DFT results

With rev-vdW-DF2, we obtain for ScGeTe3 in P-31m (remark: without LO-TO splitting) a highest-frequency Γ mode without LO–TO splitting of 274 cm^-1.
Calculations on CrIr₅ in #65 (fixed CrCu₅ cell) with DFT (r2SCAN) (remark: without LO-TO splitting) yield a highest-frequency Γ mode without LO–TO splitting of 321 cm^-1.
Calculations on Mg₆HgSe₃Te₄ in #160 with r2SCAN+SOC (remark: doubtful: it includes the strain energy of another functional's geometry) yield a formation energy of -1.07 eV/atom.
Calculations on silicon ditelluride (SiTe₂) in #72 with r2SCAN+D3(BJ) yield a mean atomic volume of 34.7 Å³/atom.
With DFT (LDA), we obtain for TiCu₃ in #194 (fixed TiRh₃ cell) a density of states within about 0.2 eV of the Fermi energy of 1.063 states/eV per atom.
With HSEsol, we obtain for MnCu₂SnTe₃Se in #8 (fixed MgCu₂SnTe₃Se cell) a highest spin moment of any atom of 4.524 μB.
Calculations on GaSn₃C₃N in #6 with DFT (LDA) yield a computed electronic band gap of 1.16 eV.
With HISS+SOC, we obtain for RbCa₂O₆At in #148 a computed electronic band gap of 4.08 eV.